Calculated properties

Task: estimate the GGA-PBE result for a neutral Ti vacancy defect in orthorhombic TiHfN (No. 31) (24-atom cell).
Answer: average outward displacement of the defect's nearest neighbors 0.059 Å and maximum host-atom displacement Δr_max 0.142 Å

Task: estimate the GGA-PBEsol result for a neutral B vacancy defect in rhombohedral Mg2BVO6 (No. 146) (40-atom cell).
Answer: average outward displacement of the defect's nearest neighbors 0.557 Å and maximum host-atom displacement Δr_max 0.566 Å

Q: What does r²SCAN give for a neutral Ge vacancy (site 2 of 3) in SnGe (P3m1) (24-atom cell)?
A: The average outward displacement of the defect's nearest neighbors is -0.542 Å and the maximum host-atom displacement Δr_max is 2.188 Å.

Q: What does GGA-PBE give for a neutral Pd-on-Te antisite in Pd2TeSe3 (P21) (24-atom cell)?
A: The average outward displacement of the defect's nearest neighbors is -0.291 Å and the maximum host-atom displacement Δr_max is 0.937 Å.

Task: estimate the GGA-PBE result for a neutral Ge vacancy defect (site 1 of 2) in rhombohedral Si2CGe (No. 160) (32-atom cell).
Answer: average outward displacement of the defect's nearest neighbors -0.478 Å and maximum host-atom displacement Δr_max 0.508 Å

Task: estimate the GGA-PBEsol result for a neutral Ta vacancy defect in cubic Ni2Ta3Si (No. 227) (24-atom cell).
Answer: average outward displacement of the defect's nearest neighbors -0.031 Å and maximum host-atom displacement Δr_max 0.066 Å

Q: What does r²SCAN give for a neutral Al vacancy defect in rhombohedral Sc4AlN5 (No. 166) (40-atom cell)?
A: The average outward displacement of the defect's nearest neighbors is 0.118 Å and the maximum host-atom displacement Δr_max is 0.123 Å.

Task: estimate the GGA-PBEsol result for a neutral Cd-on-Zn antisite (site 2 of 4) in monoclinic Zn4CdSe5 (No. 8) (30-atom cell).
Answer: average outward displacement of the defect's nearest neighbors 0.148 Å and maximum host-atom displacement Δr_max 0.158 Å

Q: What does GGA-PBEsol give for a neutral Ga vacancy defect (site 1 of 2) in monoclinic AlGa2ScO6 (No. 8) (30-atom cell)?
A: The average outward displacement of the defect's nearest neighbors is 0.230 Å and the maximum host-atom displacement Δr_max is 0.351 Å.

Task: estimate the rev-vdW-DF2 result for a neutral Pb vacancy defect in hexagonal PbBr2 (No. 186) (24-atom cell).
Answer: average outward displacement of the defect's nearest neighbors 0.023 Å and maximum host-atom displacement Δr_max 0.326 Å

Task: estimate the GGA-PBEsol result for a neutral As-on-Fe antisite in tetragonal Fe2KAs2 (No. 139) (25-atom cell).
Answer: average outward displacement of the defect's nearest neighbors 0.088 Å and maximum host-atom displacement Δr_max 0.338 Å

Task: estimate the GGA-PBE result for a neutral Ge-on-Si antisite in trigonal Sn2GeSi (No. 156) (36-atom cell).
Answer: average outward displacement of the defect's nearest neighbors 0.059 Å and maximum host-atom displacement Δr_max 0.064 Å

Q: What does GGA-PBEsol give for a neutral N vacancy defect (next to 4 B) in monoclinic Al2B3N4P (No. 8) (30-atom cell)?
A: The average outward displacement of the defect's nearest neighbors is 0.223 Å and the maximum host-atom displacement Δr_max is 0.340 Å.

Task: estimate the r²SCAN result for a neutral Si vacancy defect (site 1 of 4) in monoclinic Ni3PtTi4Si4 (No. 6) (24-atom cell).
Answer: average outward displacement of the defect's nearest neighbors -0.065 Å and maximum host-atom displacement Δr_max 0.184 Å

Task: estimate the r²SCAN result for a neutral O vacancy defect (site 2 of 4) in monoclinic Hf3ZrO8 (No. 10) (24-atom cell).
Answer: average outward displacement of the defect's nearest neighbors -0.013 Å and maximum host-atom displacement Δr_max 0.081 Å

Task: estimate the GGA-PBEsol result for a neutral Sn-on-Zn antisite in chalcopyrite-type SnZnSb2 (32-atom cell).
Answer: average outward displacement of the defect's nearest neighbors 0.215 Å and maximum host-atom displacement Δr_max 0.216 Å

Task: estimate the GGA-PBEsol result for a neutral Si vacancy defect in cubic Cr3Si (No. 223) (32-atom cell).
Answer: average outward displacement of the defect's nearest neighbors -0.056 Å and maximum host-atom displacement Δr_max 0.056 Å

Q: What does GGA-PBEsol give for a neutral Si-on-C antisite (next to 1 Hf and 3 Si) in hexagonal HfSiC2 (No. 186) (32-atom cell)?
A: The average outward displacement of the defect's nearest neighbors is 0.293 Å and the maximum host-atom displacement Δr_max is 0.740 Å.

Q: What does r²SCAN give for a neutral Si vacancy defect (site 2 of 4) in orthorhombic TiZrSi4 (No. 38) (30-atom cell)?
A: The average outward displacement of the defect's nearest neighbors is -0.036 Å and the maximum host-atom displacement Δr_max is 0.256 Å.

Task: estimate the GGA-PBE result for a neutral Sn vacancy in Sn3Ge3N8 (P-6) (28-atom cell).
Answer: average outward displacement of the defect's nearest neighbors 0.024 Å and maximum host-atom displacement Δr_max 0.362 Å

Q: What does GGA-PBE give for a neutral C-on-N antisite (site 3 of 3) in Zr6CN3 (R3) (30-atom cell)?
A: The average outward displacement of the defect's nearest neighbors is 0.015 Å and the maximum host-atom displacement Δr_max is 0.025 Å.

Task: estimate the GGA-PBEsol result for a neutral O vacancy defect in tetragonal ZnO (No. 139) (under -0.8% of biaxial strain in the (001) plane, 32-atom cell).
Answer: average outward displacement of the defect's nearest neighbors -0.076 Å and maximum host-atom displacement Δr_max 0.084 Å

Q: What does GGA-PBE give for a neutral O vacancy (site 3 of 3) in Li2AgAl3O6 (C2/m) (36-atom cell)?
A: The average outward displacement of the defect's nearest neighbors is -0.003 Å and the maximum host-atom displacement Δr_max is 0.173 Å.

Q: What does GGA-PBEsol give for a neutral Fe vacancy defect in cubic Laves phase Fe2Zr (24-atom cell)?
A: The average outward displacement of the defect's nearest neighbors is -0.007 Å and the maximum host-atom displacement Δr_max is 0.024 Å.

Q: What does GGA-PBEsol give for a neutral Sc vacancy (site 2 of 2) in Sc2In2AlN5 (Imm2) (30-atom cell)?
A: The average outward displacement of the defect's nearest neighbors is 0.133 Å and the maximum host-atom displacement Δr_max is 0.156 Å.

Q: What does GGA-PBE give for a neutral Ga vacancy defect in orthorhombic AlGaMgO4 (No. 74) (28-atom cell)?
A: The average outward displacement of the defect's nearest neighbors is 0.168 Å and the maximum host-atom displacement Δr_max is 0.190 Å.

Q: What does GGA-PBE give for a neutral Pt-on-Se antisite (next to 1 Pd and 2 Pt) in monoclinic PdPtTe2Se2 (No. 6) (24-atom cell)?
A: The average outward displacement of the defect's nearest neighbors is -0.035 Å and the maximum host-atom displacement Δr_max is 0.384 Å.

Q: What does GGA-PBEsol give for a neutral As vacancy in Mg3PAs (Pmm2) (30-atom cell)?
A: The average outward displacement of the defect's nearest neighbors is -0.028 Å and the maximum host-atom displacement Δr_max is 0.114 Å.

Q: What does GGA-PBEsol give for a neutral As vacancy defect in monoclinic Al2Ga3As2Sb3 (No. 8) (30-atom cell)?
A: The average outward displacement of the defect's nearest neighbors is -0.263 Å and the maximum host-atom displacement Δr_max is 0.928 Å.

Task: estimate the GGA-PBEsol result for a neutral Si-on-Ni antisite in orthorhombic Ni2RuSi6 (No. 71) (36-atom cell).
Answer: average outward displacement of the defect's nearest neighbors 0.128 Å and maximum host-atom displacement Δr_max 0.175 Å

Task: estimate the GGA-PBEsol result for a neutral Pd-on-Pt antisite in L10 PdPt (under -0.5% of biaxial strain in the (001) plane, 32-atom cell).
Answer: average outward displacement of the defect's nearest neighbors 0.002 Å and maximum host-atom displacement Δr_max 0.013 Å

Q: What does LDA give for a neutral Sr-on-Ti antisite in cubic TiSrO3 (35-atom cell)?
A: The average outward displacement of the defect's nearest neighbors is 0.224 Å and the maximum host-atom displacement Δr_max is 0.524 Å.